When Hf6TiMnPd4 (I4mm, no. 107) (shear strain of +4.5% between the [110] and [001] directions) is calculated with PET-OMat-S (machine-learned potential) (remark: not the ground state), the strain energy per atom is 6.978 meV atom⁻¹ and the stress in shear is 2.735 GPa. We ran DFT (PBEsol) on rhombohedral Bi (R-3m, no. 166) (uniaxial [11-20] strain of +0.75%) and found that its strain energy per atom is 0.314 meV atom⁻¹ and its stress along the uniaxial loading direction (positive for tension) is 0.404 GPa.